First-principles data

With r²SCAN+rVV10, we obtain for trichloro(cyclopentadienyl)hafnium adsorbed on amorphous MoO3 with 4.1 OH per nm² (a model of molybdenum's native oxide) (1.46 nm² cell) (remark: one patch of a glass that a learned potential made) a nearest-neighbor distance from the molecule's Hf to surface O of 2.19 Å, a nearest-neighbor distance from the molecule's Cl to surface H of 2.13 Å, a maximum Hf-Cl bond strain in the molecule on adsorption of 9 % and a net Bader charge of the adsorbed molecule of 0.11 e.